{"compound": "In3AlAs4", "space_group": "Cm", "system": "-0.5% biaxial strain in the (001) plane", "method": "PET-OMAD-S (machine-learned potential)", "E_strain [meV atom⁻¹]": 0.356, "average in-plane stress (tensile positive) [GPa]": -0.439}
{"compound": "AlScYN3", "space_group": "P3m1", "system": "uniaxially strained by +2.4% along [1-100]", "method": "DFT-LDA", "E_strain [meV atom⁻¹]": 5.466, "uniaxial stress (+ tensile, − compressive) [GPa]": 6.544}
{"compound": "GaIn3TeSe3", "space_group": "Cm", "system": "uniaxial [001] strain of +2%, laterally clamped", "method": "PBE+D3(BJ)", "E_strain [meV atom⁻¹]": 1.956, "uniaxial stress (+ tensile, − compressive) [GPa]": 1.253}
{"compound": "MoWS2Te2", "space_group": "P3m1", "system": "uniaxially strained by +1.6% along [1-100]", "method": "rev-vdW-DF2", "E_strain [meV atom⁻¹]": 2.614, "uniaxial stress (+ tensile, − compressive) [GPa]": 2.506}
{"compound": "γ-indium monoselenide", "space_group": "R3m", "system": "uniaxially strained by -2% along [11-20]", "method": "PBE+D3", "E_strain [meV atom⁻¹]": 2.094, "uniaxial stress (+ tensile, − compressive) [GPa]": -1.127}
{"compound": "In2PAs", "space_group": "F-43m", "system": "-2.4% biaxial strain in the (001) plane", "method": "PET-OMat-S+D3(BJ) (machine-learned potential)", "E_strain [meV atom⁻¹]": 7.915, "average in-plane stress (tensile positive) [GPa]": -1.974}
{"compound": "rhombohedral germanium telluride", "system": "biaxial ε∥ = -2.4%, (0001) plane", "method": "MACE-MPA-0 (machine-learned potential)", "E_strain [meV atom⁻¹]": 6.746, "average in-plane stress (tensile positive) [GPa]": -1.535}
{"compound": "Ti3C2Ge", "space_group": "P63/mmc", "system": "-1.5% biaxial strain in the (0001) plane", "method": "MACE-MPA-0 (machine-learned potential)", "E_strain [meV atom⁻¹]": 7.940, "average in-plane stress (tensile positive) [GPa]": -7.065}
{"compound": "zinc metavanadate (ZnV2O6)", "space_group": "C2", "system": "(001) in-plane biaxial strain of +2.25%, no out-of-plane cell relaxation", "method": "MACE-MPA-0 (machine-learned potential)", "E_strain [meV atom⁻¹]": 7.956, "average in-plane stress (tensile positive) [GPa]": 3.584}
{"compound": "TiHf2SiO8", "space_group": "I-4m2", "system": "uniaxially strained by -2.4% along [110]", "method": "DFT (PBEsol)", "E_strain [meV atom⁻¹]": 3.040, "uniaxial stress (+ tensile, − compressive) [GPa]": -3.531}
{"compound": "WSSe", "system": "nanosheet, isotropic in-plane strain of +1.5%", "method": "DFT (PBEsol)", "E_strain [meV atom⁻¹]": 6.457, "mean in-plane stress (σxx + σyy)/2 (negative in compression) [N/m]": 2.388}
{"compound": "TiWHf2O8", "space_group": "Pm", "system": "(001) in-plane biaxial strain of -2.4%, no out-of-plane cell relaxation", "method": "PET-OMat-S (machine-learned potential)", "E_strain [meV atom⁻¹]": 23.09, "average in-plane stress (tensile positive) [GPa]": -13.27}
{"compound": "HgZnTe2", "space_group": "P-4m2", "system": "biaxial ε∥ = +0.5%, (001) plane", "method": "Stillinger-Weber (force field)", "E_strain [meV atom⁻¹]": 0.314, "average in-plane stress (tensile positive) [GPa]": 0.321}
{"compound": "IrRu3O8", "space_group": "P2/m", "system": "shear strain of +3% between the [100] and [001] directions", "method": "MACE-MPA-0 (machine-learned potential)", "E_strain [meV atom⁻¹]": 4.162, "τ [GPa]": 4.093}
{"compound": "ZnY2O4", "space_group": "R3m", "system": "biaxial ε∥ = -3%, (11-20) plane", "method": "DFT (PBE)", "E_strain [meV atom⁻¹]": 11.88, "average in-plane stress (tensile positive) [GPa]": -3.983}
{"compound": "SnPbTe2", "space_group": "Pmma", "system": "biaxial ε∥ = +0.5%, (001) plane", "method": "optB88-vdW", "E_strain [meV atom⁻¹]": 0.298, "average in-plane stress (tensile positive) [GPa]": 0.291}